Crystal	System	Method	Remark	Core-level Al 2p3/2 binding-energy shift (relative to Al bonded to 3 N in gaseous Al(NMe2)3) [eV]	Initial-state part of the Al 2p3/2 shift (relative to Al bonded to 3 N in gaseous Al(NMe2)3) [eV]	Final-state (screening) part of the Al 2p3/2 shift (relative to Al bonded to 3 N in gaseous Al(NMe2)3) [eV]
amorphous HfO2 surface with OH at an areal density of 6.7 nm⁻²	Al atom (bonded to 3 N, and to O of the surface) of intact adsorbed Al(NMe2)3, coverage 0.84 per nm²	r2SCAN ΔSCF on r2SCAN+rVV10 geometries	not checked against measurements; one small patch, and a learned potential made the glass; at best metastable, as a reacted form is lower	-0.56	0.34	-0.90